DFT results

When the ligand transfer F* + SiCl2(CH3)2 → Cl* + SiFCl(CH3)2, which hands Cl to a top Al atom (originally bonded to 5 F) on (11$\bar{2}$0) face of alpha-AlF$_{3}$ (1.39 nm² cell) is calculated with rev-vdW-DF2//r2SCAN+rVV10 (remark: r2SCAN+rVV10 missed its lab check on barriers), the activation barrier (from the adsorbed state) is 0.53 eV, the transition-state energy (relative to the separated reactants) is -0.41 eV and the reverse barrier (from the adsorbed products) is 0.43 eV.
When the etch step (*Ge)(*GeH)2Ge(OH) + H2O(g) + H2O(g) → (*Ge)(*GeH)Ge(OH)2 + *GeH2 + H2O(g) (H2O breaking the Ge-Ge chain bond, with a second H2O as the proton's relay) on Ge(110):H (1 H per top Ge) (1.36 nm² cell) is calculated with rev-vdW-DF2//r2SCAN+rVV10 (remark: r2SCAN+rVV10 missed its lab check on barriers; a lower path may exist), the activation barrier (from the adsorbed state) is 2.25 eV, the transition-state energy (relative to the separated reactants) is 1.43 eV and the reverse barrier (from the adsorbed products) is 0.78 eV.
We ran HSE06-D3(BJ)//r2SCAN+rVV10 with a ωB97M-V cluster correction on the etch step (*N)SiF3 + HCl(g) + NH3(g) → *NH + NH3(g) + SiClF3(g) (HCl breaking the last Si-N back bond, with NH3 as the proton's relay; once the site has reacted with 2 HF) on NH$_{2}$/NH-terminated β-Si$_{3}$N$_{4}$(0001) (6.0 NH$_{2}$/nm², 6.0 NH/nm²) (1.50 nm² cell) (remark: r2SCAN+rVV10 missed its lab check on barriers; a higher saddle may lie on the way; a proton is already shared or passed in the adsorbed state) and found that its activation barrier (from the adsorbed state) is 1.37 eV and its overall barrier (largest rise from any state to a later one, desorption included) is 1.50 eV.
We ran RPBE//r2SCAN+rVV10 on the ligand transfer F* + AlCl2(CH3) → Cl* + AlFCl(CH3), which hands Cl to a top Al atom (originally bonded to 3 O and 3 F) on fluorinated α-Al$_{2}$O$_{3}$ (0001) surface with an F coverage of 15.3 nm⁻² (1.37 nm² cell) (remark: r2SCAN+rVV10 missed its lab check on barriers; a surface atom is also pulled from its site) and found that its activation barrier (from the adsorbed state) is 1.71 eV, its transition-state energy (relative to the separated reactants) is 1.95 eV and its reverse barrier (from the adsorbed products) is 0.93 eV.
We ran RPBE//r2SCAN+rVV10 on the etch step *GaCl + *N + HF(g) + HF(g) → *GaCl-F + *N-H + HF(g), where F is shared with Ga and Ga (HF splitting its H-F bond over GaCl and N, with a second HF as the proton's relay) on GaN(0001), with three Cl for every four top Ga atoms (at a site where one N atom starts bonded to Ga at 1.93, Ga at 1.94, Ga at 1.95, Ga at 1.98 Å, 1.05 nm² cell) (remark: not checked against measurements; a higher saddle may lie on the way; other bonds change too; the polar slab has an unscreened field; the saddle covers only a later part of the step) and found that its activation barrier (from the adsorbed state) is 1.95 eV, its transition-state energy (relative to the separated reactants) is 2.25 eV and its overall barrier (largest rise from any state to a later one, desorption included) is 2.25 eV.
We ran HSE06-D3(BJ)//r2SCAN+rVV10 on the reaction O-ZnMe* + NH3 → O-Zn(NH2)* + CH4 (co-reactant's ligand exchange; following O-H* + ZnMe2 → O-ZnMe* + CH4; the grafted Zn is bonded to one O of the surface) on α-cristobalite SiO$_{2}$(101) surface with 4.9 single silanol groups/nm² (1.63 nm² cell) (remark: r2SCAN+rVV10 missed its lab check on barriers) and found that its activation barrier (from the adsorbed state) is 1.06 eV, its transition-state energy (relative to the separated reactants) is 0.14 eV, its reverse barrier (from an intermediate) is 1.38 eV and its overall barrier (largest rise from any state to a later one, desorption included) is 1.06 eV.
When the reaction OMe* → O* + CH3* (ligand's decomposition on a metal; following MeOH → OMe* + H) on pristine Ir(111) surface (1.02 nm² cell) is calculated with RPBE//r2SCAN+rVV10 (remark: not checked against measurements), the activation barrier (largest rise from a minimum to a saddle) is 1.42 eV and the reverse barrier is 1.56 eV.
When the reaction Ti-O + CH3OH → Ti-OCH3 + H-O of one molecule with one Ti-O bond in TiO$_{2}$ in the amorphous state (at one 1.84 Å bond picked for a low transition state, with the attacked Ti bonded to 6 O, and the leaving O to 2 Ti at an angle of 101° to the bond) is calculated with r2SCAN+rVV10 (remark: barely checked against measurements; a learned potential made the glass; other bonds change too; probably about 0.2 eV too low, to judge by coupled cluster on molecules; the search is unsure in glasses with a metal), the activation barrier (from the molecule's lowest state beside the bond) is 0.30 eV.
We ran r2SCAN+rVV10 on the reaction Cl* + H* → HCl(g) (recombinative desorption) at two top atoms that face each other across a trough (Ge-Cl and Sn-H) on otherwise H-passivated Ge(110) surface (1.36 nm² cell) (remark: this method missed its lab check on barriers; no saddle was found) and found that its activation barrier is 2.06 eV.
We ran rev-vdW-DF2//r2SCAN+rVV10 on the reaction H* + H* → H2(g) (recombinative desorption) at two top atoms that face each other across a trough (Al-H and Sb-H) on otherwise clean AlSb(110) (1.61 nm² cell) (remark: r2SCAN+rVV10 missed its lab check on barriers) and found that its activation barrier is 0.54 eV and its reverse barrier (from the adsorbed products) is 0.95 eV.
We ran r2SCAN+rVV10 on the reaction ZrCp(NMe2)3 → Zr(C5H5)(NMe2)2* + NMe2* (dissociative adsorption) on clean Si(100) with a buckled-dimer p(2×2) reconstruction (1.18 nm² cell) (remark: this method missed its lab check on barriers; crowded by its periodic images) and found that its activation barrier (from the adsorbed state) is 0.45 eV, its transition-state energy (relative to the separated reactants) is -3.22 eV and its reverse barrier is 0.78 eV.
We ran r2SCAN on r2SCAN+rVV10 geometries on the reaction S-S + H2 → S-H + H-S of one molecule with one S-S bond in GeS$_{2}$ in the amorphous state (at the bond with the lowest transition state found) (remark: barely checked against measurements; a learned potential made the glass; probably about 0.2 eV too low, to judge by coupled cluster on molecules) and found that its activation barrier (from the molecule's lowest state beside the bond) is 2.08 eV.
When the reaction Si-O + NH3 → Si-NH2 + H-O of one molecule with one Si-O bond in TiSi$_{2}$O$_{6}$ in the amorphous state (at one 1.61 Å bond picked for a low product, with the attacked Si bonded to 4 O, and the leaving O to 1 Si and 1 Ti at an angle of 159° to the bond) is calculated with r2SCAN on r2SCAN+rVV10 geometries (remark: barely checked against measurements; a learned potential made the glass; other bonds change too; probably about 0.2 eV too low, to judge by coupled cluster on molecules; the search is unsure in glasses with a metal; the highest of 3 saddles), the activation barrier (from the molecule's lowest state beside the bond) is 0.64 eV.
When the etch step (*C)2(*CH)CH + H2O(g) → (*C)(*CH)CH(OH) + *CH (H2O breaking the C-C back bond) on (2×1)-reconstructed diamond(100), dimer atoms each terminated by one H (1.01 nm² cell) is calculated with r2SCAN+rVV10 (remark: this method missed its lab check on barriers), the activation barrier (from the adsorbed state) is 5.11 eV, the transition-state energy (relative to the separated reactants) is 4.97 eV, the reverse barrier is 1.48 eV and the overall barrier (largest rise from any state to a later one) is 5.11 eV.
When the reaction C(CH3)3* → H* + CH2C(CH3)2(g) (β-hydride elimination; the group's β H atom goes to the As atom that bore the alkyl) at the two atoms of one dimer (As-C(CH3)3 and bare As) on otherwise clean GaAs(001)-β2(2×4) (the dimer is a top one, 2.55 nm² cell) is calculated with r2SCAN+rVV10 (remark: not checked against measurements; a higher saddle may lie on the way; a lower path may exist; other bonds change too; the saddle covers only part of the step; the surface rearranged as it relaxed), the activation barrier is 1.78 eV and the reverse barrier (from the adsorbed products) is 0.56 eV.
When the ligand transfer F* + SiCl3(CH3) → Cl* + SiFCl2(CH3), which hands Cl to a top In atom (originally bonded to 6 F) on (01$\bar{1}$2) InF$_{3}$ (1.17 nm² cell) is calculated with rev-vdW-DF2//r2SCAN+rVV10 (remark: r2SCAN+rVV10 missed its lab check on barriers), the activation barrier (from the adsorbed state) is 0.31 eV, the transition-state energy (relative to the separated reactants) is -0.10 eV and the reverse barrier (from the adsorbed products) is 0.90 eV.
We ran rev-vdW-DF2 on r2SCAN+rVV10 geometries on the reaction Ga-O + H2O → Ga-OH + H-O of one molecule with one Ga-O bond in InGaZnO$_{4}$ in the amorphous state (at the bond with the lowest transition state found) (remark: barely checked against measurements; a learned potential made the glass; probably about 0.2 eV too low, to judge by coupled cluster on molecules; the search is unsure in glasses with a metal; the molecule may have easier ways to react; a higher saddle may lie on the way; includes the molecule's move from another atom, where it may react more easily) and found that its activation barrier (from the molecule's lowest state beside the bond) is 0.98 eV.
When the reaction C2H5* + H* → C2H6(g) (recombinative desorption) at two bonded surface atoms (Al-C2H5 and As-H) on otherwise bare AlAs(110) (1.36 nm² cell) is calculated with ωB97M-V//r2SCAN+rVV10 (remark: r2SCAN+rVV10 missed its lab check on barriers; a higher saddle may lie on the way), the activation barrier is 1.54 eV and the reverse barrier (from the adsorbed products) is 1.83 eV.
We ran rev-vdW-DF2//r2SCAN+rVV10 on the reaction O-TaCl4* + H2O → O-TaCl3(OH)* + HCl (co-reactant's ligand exchange; following O-H* + TaCl5 → O-TaCl4* + HCl; the grafted Ta is bonded to two O of the surface; one surface proton has also moved) on hydroxylated hexagonal La2O3(0001), with 10.0 OH per nm² (1.20 nm² cell) (remark: r2SCAN+rVV10 missed its lab check on barriers; a lower path may exist; the saddle may be that of another motion) and found that its activation barrier (from the adsorbed state) is 0.69 eV, its transition-state energy (relative to the separated reactants) is 0.03 eV, its reverse barrier (from the adsorbed state) is 0.80 eV and its overall barrier (largest rise from any state to a later one, desorption included) is 1.02 eV.
We ran PBE0-D3(BJ) on r2SCAN+rVV10 geometries on the reaction As-Se + HCl → As-Cl + H-Se of one molecule with one As-Se bond in amorphous As2Se3 (at the bond with the lowest transition state found) (remark: barely checked against measurements; a learned potential made the glass; probably about 0.2 eV too low, to judge by coupled cluster on molecules; the attacked bond doesn't fully break) and found that its activation barrier (from the molecule's lowest state beside the bond) is 0.72 eV.
We ran HSE06-D3(BJ)//r2SCAN+rVV10 on the reaction O-H* + O-ZrCl3* → (O)2ZrCl2* + HCl (later ligand exchange; following O-H* + ZrCl4 → O-ZrCl3* + HCl; the grafted Zr is bonded to two O and one OH of the surface) on ($\bar{1}$11) surface of monoclinic HfO$_{2}$, hydroxylated with 2.3 terminal and 2.3 bridging OH per nm² (1.31 nm² cell) (remark: r2SCAN+rVV10 missed its lab check on barriers; a lower path may exist) and found that its activation barrier is 1.70 eV, its reverse barrier (from the adsorbed products) is 0.17 eV and its overall barrier (largest rise from any state to a later one, desorption included) is 2.15 eV.
We ran RPBE//r2SCAN+rVV10 on the reaction W(CO)6 → W(CO)5* + CO* (dissociative adsorption) on pristine Al(111) surface (1.10 nm² cell) (remark: r2SCAN+rVV10 missed its lab check on barriers) and found that its activation barrier (from the adsorbed state) is 1.34 eV, its transition-state energy (relative to the separated reactants) is 1.53 eV, its reverse barrier is 0.10 eV and its overall barrier (largest rise from any state to a later one) is 1.53 eV.
When the reaction O-H* + MgCp2 → O-Mg(C5H5)* + CpH (first ligand exchange) on hydroxylated bixbyite In$_{2}$O$_{3}$(111) with 3.4 bridging OH/nm² (1.78 nm² cell) is calculated with rev-vdW-DF2//r2SCAN+rVV10 (remark: r2SCAN+rVV10 missed its lab check on barriers; a higher saddle may lie on the way; a lower path may exist), the activation barrier (from the adsorbed state) is 1.18 eV, the transition-state energy (relative to the separated reactants) is -0.16 eV, the reverse barrier (from the adsorbed products) is 1.35 eV and the overall barrier (largest rise from any state to a later one, desorption included) is 1.18 eV.
We ran rev-vdW-DF2 on r2SCAN+rVV10 geometries on the reaction Si-O + NH3 → Si-NH2 + H-O of one molecule with one Si-O bond in HfSiO$_{4}$ in the amorphous state (at one 1.62 Å bond picked as typical, with the attacked Si bonded to 4 O, and the leaving O to 2 Si at an angle of 133° to the bond) (remark: barely checked against measurements; a learned potential made the glass; other bonds change too; probably about 0.2 eV too low, to judge by coupled cluster on molecules; the search is unsure in glasses with a metal; includes the molecule's move from another atom, where it may react more easily; a higher saddle may lie on the way; the search may have missed a lower form) and found that its activation barrier (from the molecule's lowest state beside the bond) is 1.66 eV.